Computed values

ZnSiF6 in R-3, #148 was studied in SevenNet-0 (machine-learned potential), where its energy of formation equals -2.8 eV per atom.

AuTeH in P-1, #2 was studied in LDA, where its density of states within about 0.2 eV of the Fermi level equals 0.116 states/eV per atom.